rev-vdW-DF2 gives solid Hg(SiMe3)2 (molecular crystal, space group Ccce, 4 formula units per primitive cell) a mean r(Hg–Si) of 2.528 Å, a min. intermol. H-H dist. of 2.26 Å, a closest approach of carbon and hydrogen atoms in different molecules of 3.05 Å, a closest approach of silicon and hydrogen atoms in different molecules of 3.51 Å and a min. intermol. Hg-Hg dist. of 3.07 Å.